Ta-Al compound TaAl$_{3}$ in I4/mmm, D022 structure, under a constant hydrostatic pressure of 4 GPa, in tension along [100], other stresses relaxed, stress and strain counted from the hydrostatic state by DFT-r2SCAN (remark: past the first instability in r2SCAN) → distance between the Ta-Al neighbours that the load stretches most (at 13.8% tensile strain) 3.025 Å, distance between the Ta-Al neighbours that the load stretches most (at 14.6% tensile strain) 3.039 Å, distance between the Ta-Al neighbours that the load stretches most (at 15% tensile strain) 3.047 Å, distance between the Ta-Al neighbours that the load stretches most (at 15.6% tensile strain) 3.060 Å, distance between the Ta-Al neighbours that the load stretches most (at 16.2% tensile strain) 3.080 Å, distance between the Ta-Al neighbours that the load stretches most (at 17.5% tensile strain) 3.149 Å